aqueous [In(C6H5N3)(H2O)5]³⁺ ion, octahedral, singlet, ligand bound by 1 ring N, protonated at ring N; ligand, in any protonation state: benzotriazole
functional: B3LYP-D4/C-PCM with no outer waters
highest vibrational wavenumber in the harmonic approximation: 3792 cm-1

Fe(CN)4(H2O)2²⁻ ion in water solution, octahedral, singlet, ligand bound by 4 C; ligand, in any protonation state: cyanide
functional: B3LYP-D4/C-PCM with no outer waters
remark: a species may have a lower form
highest vibrational wavenumber in the harmonic approximation: 3833 cm-1

[In(C2H7NO)(OH)(H2O)3]²⁺ in aqueous solution, distorted octahedral, singlet, ligand bound by 1 alcohol OH and 1 amine N, protonated at coordinated alcohol O; ligand, in any protonation state: ethanolamine
functional: B3LYP-D4/C-PCM with no outer waters
highest vibrational wavenumber in the harmonic approximation: 3806 cm-1

[SbCl2(OH)4]⁻ dissolved in water, octahedral, singlet
functional: B3LYP-D4/C-PCM with no outer waters
highest vibrational wavenumber in the harmonic approximation: 3775 cm-1